Within r2SCAN meta-GGA, Tl2Zr(AsO4)2 (P-3) is found to have an effective mass of conduction electrons within the a–b plane of 0.67 m0 and a m_e* along c of 0.98 m0.
the titanium gallium arsenide Ti5GaAs2 (I4/mcm) was studied in r2SCAN meta-GGA, where its partial DOS of Ti 3d states at E_F per eV and Ti atom equals 0.75, its partial DOS of Ga 4s states at E_F per eV and Ga atom equals 0.005, its partial DOS of Ga 4p states at E_F per eV and Ga atom equals 0.098, its partial DOS of As 4s states at E_F per eV and As atom equals 0.005 and its partial DOS of As 4p states at E_F per eV and As atom equals 0.041.
Within r²SCAN+rVV10, RbBa2BiO (P4/mmm) is found to have a nearest-neighbour bond length d(Ba–O) of 2.71 Å, a nearest-neighbour bond length d(Rb–O) of 2.72 Å and a nearest-neighbour bond length d(Rb–Bi) of 3.84 Å.
Y4SiAs2Se (I-4m2) was studied in r2SCAN meta-GGA, where its ε_2^inter(3 eV) equals 9.3 and its ε_2^inter(5 eV) equals 8.8.
the Ba-Ca-Ag-Sn compound Ba2CaAg3Sn4 (P-4m2) was studied in r2SCAN meta-GGA, where its partial DOS of Ba 5d states at E_F per eV and Ba atom equals 0.47, its partial DOS of Ca 3d states at E_F per eV and Ca atom equals 0.51, its partial DOS of Ag 4d states at E_F per eV and Ag atom equals 0.099, its partial DOS of Sn 5s states at E_F per eV and Sn atom equals 0.038 and its partial DOS of Sn 5p states at E_F per eV and Sn atom equals 0.97.
Within r2SCAN meta-GGA, Sc6PdBi2 (P-62m) is found to have a bulk modulus B of 73 GPa.
Within r2SCAN meta-GGA, rubidium chlorate (R3m) is found to have a modulus of rigidity (G) of 11.5 GPa, an E of 29.1 GPa, a Poisson ratio of 0.26, a calculated density of 3.24 g/cm3, a bulk modulus under hydrostatic loading of 19.4 GPa and an A_U of 0.72. Measurements on it find a density of 3.19 g/cm³ (given as specific gravity).
Within r2SCAN meta-GGA, Mg2Sc3TiS8 (R-3m) is found to have a magnetization M of 0.07 μ_B/atom.